Ca2NbN3 (space group Cmc2_1, orthorhombic) | r²SCAN shifted to the HSE06 gap | long-wavelength refractive index 2.31 | high-frequency dielectric constant 5.35 | index of refraction at 589 nm 2.42 | Δn (long-wavelength limit) 0.072 | birefringence at 589 nm 0.075 | V_d 17
RbSrNpBr6 (space group P-31c) | r²SCAN+rVV10 shifted to the HSE06 gap | long-wavelength refractive index 1.67 | high-frequency dielectric constant 2.78 | index of refraction at 589 nm 1.69 | Δn (long-wavelength limit) 0.030 | birefringence at 589 nm 0.035 | V_d 39
Li3LuS3 (space group R-3) | r²SCAN shifted to the HSE06 gap | long-wavelength refractive index 2.13 | high-frequency dielectric constant 4.54 | index of refraction at 589 nm 2.21 | Δn (long-wavelength limit) 0.012 | birefringence at 589 nm 0.015 | V_d 20
LiMnScF6 (space group P-31c, trigonal) | r²SCAN+U shifted to the HSE06 gap | long-wavelength refractive index 1.49 | high-frequency dielectric constant 2.23 | index of refraction at 589 nm 1.50 | Δn (long-wavelength limit) 0.018 | birefringence at 589 nm 0.019 | V_d 75
K2PdHgH6 (space group Fm-3m, cubic) | r²SCAN shifted to the HSE06 gap | long-wavelength refractive index 2.89 | high-frequency dielectric constant 8.37 | index of refraction at 589 nm 4.09 | absorption threshold for vertical transitions at α = 1 μm⁻¹ 1.58 eV | calculated absorption threshold measured from the band-gap energy 0.01 eV | absorption threshold for vertical transitions at α = 10 μm⁻¹ 1.74 eV
KSmSe4 (space group P4/nbm, tetragonal) | r²SCAN+rVV10 shifted to the HSE06 gap | long-wavelength refractive index 2.61 | high-frequency dielectric constant 6.81 | index of refraction at 589 nm 2.91 | Δn (long-wavelength limit) 0.545 | birefringence at 589 nm 0.765 | absorption threshold for vertical transitions at α = 1 μm⁻¹ 2.33 eV
HfZr2Se6 (space group P-31m) | r²SCAN+rVV10 shifted to the HSE06 gap | long-wavelength refractive index 3.18 | high-frequency dielectric constant 10.1 | index of refraction at 589 nm 4.57 | Δn (long-wavelength limit) 0.512 | birefringence at 589 nm 0.968 | absorption threshold for vertical transitions at α = 1 μm⁻¹ 1.92 eV
NaMgBO3 (space group C2/c) | r²SCAN shifted to the HSE06 gap | long-wavelength refractive index 1.59 | high-frequency dielectric constant 2.54 | index of refraction at 589 nm 1.61 | Δn (long-wavelength limit) 0.050 | birefringence at 589 nm 0.052 | V_d 72
NaCuCl3 (space group P-1, triclinic) | r²SCAN+rVV10 shifted to the HSE06 gap | long-wavelength refractive index 1.80 | high-frequency dielectric constant 3.25 | index of refraction at 589 nm 1.88 | Δn (long-wavelength limit) 0.292 | birefringence at 589 nm 0.396 | V_d 10
Ce2CdN2Se2 (space group P4_2/nmc, tetragonal) | r²SCAN shifted to the HSE06 gap | long-wavelength refractive index 3.01 | high-frequency dielectric constant 9.06 | index of refraction at 589 nm 3.77 | Δn (long-wavelength limit) 0.135 | birefringence at 589 nm 0.267 | absorption threshold for vertical transitions at α = 1 μm⁻¹ 1.93 eV
K2CuBr2Cl (space group Cmcm, orthorhombic) | r²SCAN+rVV10 shifted to the HSE06 gap | long-wavelength refractive index 1.69 | high-frequency dielectric constant 2.86 | index of refraction at 589 nm 1.72 | Δn (long-wavelength limit) 0.050 | birefringence at 589 nm 0.053 | V_d 29
Li2PoBr6 (space group P-31m) | r²SCAN shifted to the HSE06 gap with spin–orbit coupling | long-wavelength refractive index 2.34 | high-frequency dielectric constant 5.49 | index of refraction at 589 nm 2.78 | Δn (long-wavelength limit) 0.084 | birefringence at 589 nm 0.126 | absorption threshold for vertical transitions at α = 1 μm⁻¹ 2.21 eV
Sr2Pd3O8 (space group R-3m, rhombohedral) | r²SCAN shifted to the HSE06 gap | long-wavelength refractive index 2.36 | high-frequency dielectric constant 5.57 | index of refraction at 589 nm 2.51 | Δn (long-wavelength limit) 0.272 | birefringence at 589 nm 0.314 | absorption threshold for vertical transitions at α = 1 μm⁻¹ 2.72 eV
Zn2NCl (space group Pna2_1, orthorhombic) | r²SCAN shifted to the HSE06 gap | long-wavelength refractive index 2.02 | high-frequency dielectric constant 4.09 | index of refraction at 589 nm 2.08 | Δn (long-wavelength limit) 0.040 | birefringence at 589 nm 0.039 | V_d 26
Bi6ZrO8(PO4)2 (space group C2, monoclinic) | r²SCAN shifted to the HSE06 gap | long-wavelength refractive index 2.13 | high-frequency dielectric constant 4.55 | index of refraction at 589 nm 2.19 | Δn (long-wavelength limit) 0.075 | birefringence at 589 nm 0.083 | V_d 27
GeNb(PO4)3 (space group R3c, rhombohedral) | r²SCAN shifted to the HSE06 gap | long-wavelength refractive index 1.73 | high-frequency dielectric constant 3.00 | index of refraction at 589 nm 1.76 | Δn (long-wavelength limit) 0.021 | birefringence at 589 nm 0.024 | V_d 31
K2UNp2S6 (space group C2/m, monoclinic) | r²SCAN+rVV10 shifted to the HSE06 gap | long-wavelength refractive index 2.27 | high-frequency dielectric constant 5.13 | index of refraction at 589 nm 2.67 | Δn (long-wavelength limit) 0.426 | birefringence at 589 nm 1.001 | absorption threshold for vertical transitions at α = 1 μm⁻¹ 2.16 eV
ordered MgI1.5Br0.5 (space group C2/m, monoclinic) | r²SCAN+rVV10 shifted to the HSE06 gap | long-wavelength refractive index 1.99 | high-frequency dielectric constant 3.97 | index of refraction at 589 nm 2.05 | Δn (long-wavelength limit) 0.034 | birefringence at 589 nm 0.039 | V_d 26
La3NbO4Se2F2 (space group Pnma) | r²SCAN shifted to the HSE06 gap | long-wavelength refractive index 2.29 | high-frequency dielectric constant 5.24 | index of refraction at 589 nm 2.39 | Δn (long-wavelength limit) 0.061 | birefringence at 589 nm 0.070 | absorption threshold for vertical transitions at α = 1 μm⁻¹ 3.22 eV
Sr3As4 (space group Fdd2) | r²SCAN+rVV10 shifted to the HSE06 gap | long-wavelength refractive index 3.16 | high-frequency dielectric constant 9.98 | index of refraction at 589 nm 3.73 | Δn (long-wavelength limit) 0.520 | birefringence at 589 nm 1.544 | absorption threshold for vertical transitions at α = 1 μm⁻¹ 1.44 eV
C4H8F2O6Pb2S2 (space group C2/c) | r²SCAN shifted to the HSE06 gap with spin–orbit coupling | long-wavelength refractive index 1.76 | high-frequency dielectric constant 3.10 | index of refraction at 589 nm 1.79 | Δn (long-wavelength limit) 0.012 | birefringence at 589 nm 0.012 | V_d 40
Li2U3O7(PO4)2 (space group I4_1/amd, tetragonal) | r²SCAN shifted to the HSE06 gap with spin–orbit coupling | long-wavelength refractive index 1.76 | high-frequency dielectric constant 3.09 | index of refraction at 589 nm 1.79 | Δn (long-wavelength limit) 0.096 | birefringence at 589 nm 0.109 | V_d 33
BaZnCl4 (space group Pbcn, orthorhombic) | r²SCAN+rVV10 shifted to the HSE06 gap | long-wavelength refractive index 1.73 | high-frequency dielectric constant 2.99 | index of refraction at 589 nm 1.75 | Δn (long-wavelength limit) 0.010 | birefringence at 589 nm 0.010 | V_d 45
K2CdNpS4 (space group P2/m, monoclinic) | r²SCAN+rVV10 shifted to the HSE06 gap | long-wavelength refractive index 2.24 | high-frequency dielectric constant 5.03 | index of refraction at 589 nm 2.38 | Δn (long-wavelength limit) 0.164 | birefringence at 589 nm 0.240 | absorption threshold for vertical transitions at α = 1 μm⁻¹ 2.50 eV
Mn2Fe3Ti(PO4)6 (space group P1) | r²SCAN+U shifted to the HSE06 gap | long-wavelength refractive index 1.95 | high-frequency dielectric constant 3.82 | index of refraction at 589 nm 2.10 | Δn (long-wavelength limit) 0.223 | birefringence at 589 nm 0.455 | absorption threshold for vertical transitions at α = 1 μm⁻¹ 1.23 eV
CsScSnCl6 (space group P312, trigonal) | r²SCAN+rVV10 shifted to the HSE06 gap | long-wavelength refractive index 1.77 | high-frequency dielectric constant 3.14 | index of refraction at 589 nm 1.82 | Δn (long-wavelength limit) 0.071 | birefringence at 589 nm 0.091 | V_d 19
RbLi2InCl6 (space group R-3) | r²SCAN+rVV10 shifted to the HSE06 gap | long-wavelength refractive index 1.64 | high-frequency dielectric constant 2.70 | index of refraction at 589 nm 1.66 | Δn (long-wavelength limit) 0.010 | birefringence at 589 nm 0.012 | V_d 42
SrCuZnF6 (space group C2, monoclinic) | r²SCAN shifted to the HSE06 gap | long-wavelength refractive index 1.45 | high-frequency dielectric constant 2.10 | index of refraction at 589 nm 1.46 | Δn (long-wavelength limit) 0.032 | birefringence at 589 nm 0.034 | V_d 95
GaVO3 (space group P6_3/mmc, hexagonal) | r²SCAN+U shifted to the HSE06 gap | long-wavelength refractive index 2.01 | high-frequency dielectric constant 4.03 | index of refraction at 589 nm 2.05 | Δn (long-wavelength limit) 0.083 | birefringence at 589 nm 0.087 | V_d 29
La2NiGeO6 (space group P2_1/c, monoclinic) | r²SCAN+U shifted to the HSE06 gap | long-wavelength refractive index 2.08 | high-frequency dielectric constant 4.31 | index of refraction at 589 nm 2.11 | Δn (long-wavelength limit) 0.028 | birefringence at 589 nm 0.029 | V_d 41
Ag2HgI3Br (space group Cm, monoclinic) | r²SCAN+rVV10 shifted to the HSE06 gap | long-wavelength refractive index 2.22 | high-frequency dielectric constant 4.93 | index of refraction at 589 nm 2.50 | Δn (long-wavelength limit) 0.139 | birefringence at 589 nm 0.263 | absorption threshold for vertical transitions at α = 1 μm⁻¹ 2.12 eV
RbMg4Bi2As (space group P4/mmm, tetragonal) | r²SCAN shifted to the HSE06 gap with spin–orbit coupling | long-wavelength refractive index 3.10 | high-frequency dielectric constant 9.60 | index of refraction at 589 nm 3.56 | Δn (long-wavelength limit) 0.117 | birefringence at 589 nm 0.025 | absorption threshold for vertical transitions at α = 1 μm⁻¹ 0.87 eV